Calculated properties

cadmium telluride (F-43m, No. 216), sheared along [1-10] on (110), cell otherwise free to relax; r²SCAN (remark: past the first instability in r2SCAN); strain energy at 49% shear strain: 185.4 meV per atom; strain energy at 52.5% shear strain: 214.1 meV per atom; strain energy at 56% shear strain: 245.0 meV per atom; strain energy at 59.5% shear strain: 277.9 meV per atom; strain energy at 61.3% shear strain: 294.8 meV per atom; strain energy at 63% shear strain: 311.4 meV per atom